DFT results

Calculations on ordered B-for-Al substitution (1 per 8 Al sites) in aluminum nitride (space group #186) (wurtzite-type, uncharged Al$_7$BN$_8$ cell in space group P3m1, [0001] tensile loading with all other stresses relaxed to zero) with PBEsol (remark: past the peak, where the crystal may have given way) yield a true tensile stress (at 10.3% tensile strain) of 23.4 GPa.